First-principles data

monoclinic Pt3Te2Se4 (#8) | r²SCAN+D3(BJ) | mean distance from Te to its 3 nearest neighbours 2.640 Å
monoclinic PtSnS2TeSe (#12) | r²SCAN+D3(BJ) | mean distance from Te to its 3 nearest neighbours 2.719 Å | mean distance from Se to its 3 nearest neighbours 2.586 Å
As4Te3SeCl4 (P1) | rVV10 | mean distance from Te to its 3 nearest neighbours 2.793 Å
monoclinic Ga2InTeSSe (#8) | r²SCAN+D3(BJ) | mean distance from Te to its 3 nearest neighbours 2.680 Å | mean distance from S to its 3 nearest neighbours 2.453 Å
orthorhombic VCu2Te2S2 (#35) | r²SCAN+D3(BJ) | mean distance from Te to its 3 nearest neighbours 2.560 Å
triclinic TiZrHfTe3S3 (#1) | r²SCAN+D3(BJ) | mean distance from Te to its 3 nearest neighbours 2.862 Å
triclinic Sn3STe3Se2 (#1) | rVV10 | mean distance from Te to its 3 nearest neighbours 3.096 Å
Ga2TeS (C2/m) | HSE06+D3 | mean distance from Te to its 3 nearest neighbours 2.637 Å
monoclinic Ga2MgTe2Se2 (#5) | PBEsol | mean distance from Te to its 3 nearest neighbours 2.677 Å | mean distance from Se to its 3 nearest neighbours 2.492 Å
triclinic SnAgBaNaTe3S (#1) | r2SCAN | mean distance from Te to its 3 nearest neighbours 2.979 Å
monoclinic Au6Sb3Te2Se (#8) | PBEsol | mean distance from Te to its 3 nearest neighbours 2.753 Å | mean distance from Se to its 3 nearest neighbours 2.695 Å
Cs2KLa3Te6 (C2/m) | r2SCAN | mean distance from Te to its 3 nearest neighbours 3.263 Å
Hf3STe2Se3 (P1) | r²SCAN+D3(BJ) | mean distance from Te to its 3 nearest neighbours 2.884 Å
monoclinic ThCdK2TeS3 (#6) | r2SCAN | mean distance from Te to its 3 nearest neighbours 3.012 Å | mean distance from S to its 3 nearest neighbours 2.828 Å